Calculations on the Ga–F complex (Ga_{In}–F_{i}) in c-In2O3 (charge 0, spin 1/2, on the In site with 6 O at a mean 2.18 Å, about C1 symmetry, nucleus: In with 6 O at 2.12 to 2.32 Å, 2.32 Å from the atom with the most spin) with DD-PBE0 on HSE06 geometries yield a quadrupole coupling eQVzz/h of ¹¹⁵In of -137 MHz and a net spin on the atom (in its Voronoi cell) of -0.004 electrons.

Calculations on an Ir substitutional on Ga in InGaZnO4 (P2/m) (Ga and Zn ordered in rows, charge 0, spin 1, about Cs symmetry, nucleus: In with 6 O at 2.15 to 2.23 Å, 3.65 Å from the atom with the most spin, mean of 2 alike) with r²SCAN on HSE06 geometries yield a quadrupole coupling eQVzz/h of ¹¹⁵In of 149 MHz and a net spin on the atom (in its Voronoi cell) of 0.001 electrons.